First-principles data

monoclinic AgCaGaTe3 (Cm, monoclinic); PET-MAD-S 1.6 (machine-learned potential) (remark: doubtful: the cell is unstable against strain in DFT); bulk modulus B 36 GPa